Simulation summary

Within PBE, RhCuAl2 (P4/mmm) is found to have a bulk elastic modulus of 152 GPa. Within PW91, fcc Sn is found to have a bulk elastic modulus of 47 GPa. Experimentally, Sn (I41/amd) has a bulk modulus of 52.9 GPa. Fe2CuAl (Pmmm, #47) was studied in MACE-MPA-0 (machine-learned potential), where its bulk elastic modulus equals 143 GPa. In2AlSbAs2 (Imm2, #44) was studied in WC, where its bulk elastic modulus equals 55 GPa. Within LDA, K3P (P6_3/mmc, #194) is found to have a bulk elastic modulus of 17 GPa. WNbV2O8 (Cmmm, #65) was studied in PET-OMat-S (machine-learned potential) (remark: doubtful: it relaxed to a cell whose proportions differ from the given one's by over 8%), where its bulk elastic modulus equals 201 GPa. MgZn3Se4 (Pm-3m, #221) was studied in PBEsol, where its bulk elastic modulus equals 81 GPa. Mg3Cd2O5 (Immm) (on the lattice of Mg3Zn2O5) was studied in PBE, where its bulk elastic modulus equals 240 GPa. Ti2Si3C5 (R3m) was studied in SevenNet-l3i5+D3(BJ) (machine-learned potential), where its bulk elastic modulus equals 163 GPa. Mg5Cd3S8 (P-4, #81) was studied in SevenNet-0 (machine-learned potential), where its bulk elastic modulus equals 54 GPa. Within PET-OMAD-S (machine-learned potential), TiTaRu2 (Fm-3m) is found to have a bulk elastic modulus of 231 GPa. Within SevenNet-0 (machine-learned potential), IrCuAl2 (P3m1, #156) is found to have a bulk elastic modulus of 118 GPa. TlGaSSe (P-6m2, #187) was studied in rVV10, where its bulk elastic modulus equals 30 GPa. Within PBE, body-centered cubic Mo is found to have a bulk elastic modulus of 261 GPa. Measurements on it find a bulk modulus of 272.5 GPa (298 K, isothermal). Within r²SCAN, CuAu-ordered InGaP2 is found to have a bulk elastic modulus of 77 GPa. Within PET-OMAD-S (machine-learned potential), Al7PAs5Sb (R3m) is found to have a bulk elastic modulus of 66 GPa.